Computed values

crystal, space group, functional, result
IrBa6P2Br3, No. 12, r²SCAN+rVV10, Bader volume averaged over Ba sites 29.3 Å3; Bader volume averaged over Ir sites 39.5 Å3; Bader volume averaged over P sites 42.0 Å3; Bader volume averaged over Br sites 43.0 Å3
H3O4SCl, No. 62, r²SCAN+rVV10, Bader volume averaged over H sites 1.3 Å3; Bader volume averaged over S sites 4.7 Å3; Bader volume averaged over Cl sites 29.3 Å3; Bader volume averaged over O sites 17.3 Å3
Gd2SbI2, No. 164, r²SCAN+rVV10, Bader volume averaged over Gd sites 19.5 Å3; Bader volume averaged over Sb sites 40.5 Å3; Bader volume averaged over I sites 47.8 Å3
Zr-Mn-Ir compound Zr3MnIr2, No. 65, r2SCAN, Bader volume averaged over Zr sites 13.8 Å3; Bader volume averaged over Mn sites 17.4 Å3; Bader volume averaged over Ir sites 24.5 Å3
Cs2PbS2O8, No. 166, r2SCAN, Bader volume averaged over Cs sites 31.4 Å3; Bader volume averaged over Pb sites 21.9 Å3; Bader volume averaged over S sites 3.5 Å3; Bader volume averaged over O sites 15.8 Å3
Ru-Rh-Pt compound Ru2Rh5Pt2, No. 2, r2SCAN, Bader volume averaged over Ru sites 13.3 Å3; Bader volume averaged over Rh sites 13.6 Å3; Bader volume averaged over Pt sites 15.7 Å3
CaCoRuAs2, I-4m2, r2SCAN, Bader volume averaged over Ca sites 13.9 Å3; Bader volume averaged over Co sites 13.0 Å3; Bader volume averaged over Ru sites 18.0 Å3; Bader volume averaged over As sites 21.7 Å3
sodium silver lead bromide NaAgPb2Br6, No. 146, r²SCAN+rVV10, Bader volume averaged over Na sites 9.4 Å3; Bader volume averaged over Ag sites 20.4 Å3; Bader volume averaged over Pb sites 25.9 Å3; Bader volume averaged over Br sites 38.7 Å3